Co(tmeda)Cl2 adsorbed on Co/Si-terminated CoSi(100) precovered with 16.6 Si per nm² (1.56 nm² cell, tmeda: tetramethylethylenediamine) was studied in rev-vdW-DF2 (remark: the surface itself rearranges; the layer rearranges into a lower form than its reference; an adsorbed state may be short-lived), where its shortest adsorbate-to-substrate Co–Si bond distance equals 2.18 Å, its longest Co-N bond length in the adsorbate equals 2.23 Å, its longest C-N bond length in the adsorbate equals 1.49 Å, its r(C–C) within the adsorbate equals 1.52 Å and its longest Co-Cl bond length in the adsorbate equals 2.27 Å.